Calculated properties

| compound | space group | system | functional | height above the unrelaxed terrace [Å] | shortest Au-Mo distance [Å] |
|---|---|---|---|---|---|
| Mo | Im-3m | solute Au on the (110) surface, unreconstructed, with the step along [1-11], on the vicinal (5 4 -1) surface with terraces 11.5 Å wide, one Au per 8.1 Å of step, with Au in place of a top-layer Mo atom in the terrace's middle | GGA-PBEsol | 0.15 | 2.81 |